DFT results

C3H9ClPb (P21/m), at 4 GPa by optB88-vdW -> calculated smallest direct gap 4.072 eV
hexagonal CoV3 (No. 194) by DFT (PBEsol) -> volume 12.4 Å³/atom
rhombohedral Zn5Cd2Te7 (No. 160) by PET-OMAD-S (machine-learned potential) -> elastic constant C44 17.47 GPa, Poisson's ratio (Hill average) 0.309, longitudinal speed of sound in a polycrystal 3.535 km/s, transverse speed of sound in a polycrystal 1.858 km/s, elastic Debye temperature 199.7 K
orthorhombic Ca2Sr2SiGe (No. 74), (001) biaxial strain, ε∥ = +3%, ε⊥ = 0 by GLLB-SC -> electron effective mass 0.36 m_e
Sr2RhPtSi2 (P-4m2) by HSE06 hybrid DFT (remark: doubtful: it includes the strain energy of another functional's geometry) -> formation energy -0.86 eV/atom
orthorhombic Ti3SnPb2O9 (No. 65) by DFT-LDA -> calculated smallest direct gap 1.265 eV
monoclinic NiPt2Ti3Si3 (No. 8) by r2SCAN meta-GGA -> volume 16.0 Å³/atom
hexagonal SiSn (No. 186) by WC (remark: doubtful: it includes the strain energy of another functional's geometry) -> energy relative to the P3m1 structure 14.50 meV/atom